DFT results

Sr3(BO3)2 [C2/m] | r²SCAN | energy of formation -3.05 eV per atom
Cd2ZnTe2Se [Cc] | r²SCAN+rVV10 | net moment 0.00 μB per atom
CaFeSiO4 [Pnma] | r²SCAN+U | bulk modulus 115 GPa
BeGeN2 [Pna21], interstitial Co | r²SCAN, against HSE06's band edges | defect's donor level, below the conduction-band bottom 1.59 eV | defect's acceptor level, above the valence-band top 3.72 eV | defect's deepest level, from the nearer band edge 1.59 eV
TiGeTe6 [C2/m] | the study of doping limits (r²SCAN+rVV10, against HSE06's band edges) | n-type doping limit below the conduction-band bottom -0.06 eV | p-type doping limit above the valence-band top -0.34 eV
α-PbO2-type MgF2, O interstitial defect | the study of a defect (r²SCAN, against HSE06's band edges) | defect's formation energy in mid-gap, under the growth that favours it 4.56 eV | interstitial's formation energy in mid-gap, from its element 3.46 eV
ErFeRu [Imma], neutral Fe-site vacancy, Fe-rich | r²SCAN+rVV10 | defect formation energy 2.09 eV
Cu12TaO4(PO4)3 [P3m1] | r²SCANh | volume 11.8 Å³ per atom
GeSiS4 [I-4], Sb incorporated on the Ge sublattice | the study of a defect (r²SCAN, against HSE06's band edges) | defect's formation energy in mid-gap, under the growth that favours it 1.11 eV
Ba2As2O7 [P-1] | r²SCAN | net moment 0.00 μB per atom
ErFe3Ge2 [P63/mmc] | r²SCAN | density 8.49 g/cm³ | energy above competing phases 21 meV/atom | states at Fermi level 0.58 per eV per atom
Cd3TeSe2 [Fdd2] | the study of doping limits (r²SCAN+rVV10, against HSE06's band edges) | n-type doping limit below the conduction-band bottom -0.68 eV | p-type doping limit above the valence-band top -0.08 eV
Ti8ON7(100) [Fm-3m] | learned potential, on a structure that it relaxed and DFT didn't | adsorption energy of H by a learned potential, on a structure that it relaxed and DFT didn't -0.08 eV
NaZnF3 [Pnma] | r²SCAN+rVV10 | electrons' distance to the next band at their edge 2.86 eV | holes' least distance to the next band, among the states near their edge 0.00 eV | hole mass in the lightest direction 1.61 mₑ | hole mass in the heaviest direction 2.38 mₑ | distance from the holes' edge to the other spin's 0.00 eV | holes' distance to the next band at their edge 0.04 eV
SrCa26O27 [Fm-3m] | r²SCAN0 | density 3.49 g/cm³ | energy above competing phases 5 meV/atom
SrCaTi2O6 [Amm2] | HSE06 | calculated band gap 3.61 eV
CePt2In6Pb [I4/mmm] | r²SCAN+rVV10 (remark: the magnetic order is undecided) | largest atomic moment 0.97 μB | magnetisation 0.00 T | size of the spin polarisation at Fermi level 0.00 % | lead of parallel spins over the best other order -2 meV per magnetic atom
AgIn5S8 [Pmma], (001) surface | r²SCAN | surface energy 0.45 J/m²
Fe3Al3Sn2 [P-1] | r²SCAN | shear modulus 56 GPa | Young's modulus 141 GPa
Cd2In2O5 [Ima2] | r²SCAN | binding energy of a hydrogen-like donor 14.2 meV | orbital radius of a hydrogen-like donor 37.2 Å | static permittivity that screens a point charge 13.6
Li4Zr3S8 [P4_132] | r²SCAN | energy of formation -1.74 eV per atom
Ho3Er3MnBi2 [P-62m], (11-20) surface | r²SCAN | surface energy 0.95 J/m²
SrCa3Ti4O12 [Pm], neutral Ti-site vacancy | r²SCAN | change of the net moment by a vacancy 0.00 μB
Tb4Pt3Zn [Pmm2], (001) surface | RPA, on RPBE's structures | adsorption energy of H in the RPA -0.58 eV | adsorption energy of CO in the RPA -1.17 eV | adsorption energy of H less that of CO in the RPA 0.59 eV